Computed values

DFT-r2SCAN gives rhombohedral CaAl2B2O7 in R32 an electron effective mass of 0.54 m_e. r2SCAN+D3(BJ) predicts that BaSrCa2Zn2Te6 in Amm2 has an electron effective mass of 0.37 m_e. DFT-PBEsol predicts that LiGaSn2O6 in R3 has an electron effective mass of 0.27 m_e. DFT-r2SCAN predicts that cubic NaAg3TiSe4 in P-43m has an electron effective mass of 1.78 m_e. rVV10 predicts that AuAlSeS in Pma2 has an electron effective mass of 0.42 m_e. DFT-PBEsol predicts that monoclinic Cu3In2GaO6 in C2/m has an electron effective mass of 0.48 m_e. DFT-r2SCAN gives tetragonal ScY2AlN4 in I-4 (remark: doubtful) an electron effective mass of 1.96 m_e. DFT-PBEsol gives monoclinic LaScIn2N4 in C2/m an electron effective mass of 0.22 m_e. DFT-PBEsol predicts that tetragonal CaGaAlS4 in P4/nbm has an electron effective mass of 0.36 m_e. r2SCAN+D4 gives Ba2OBrI in C2/m an electron effective mass of 0.86 m_e. DFT-r2SCAN gives monoclinic RbAlS2 in C2/c an electron effective mass of 0.34 m_e. DFT-r2SCAN predicts that monoclinic BaSr2WO6 in C2/m has an electron effective mass of 0.88 m_e.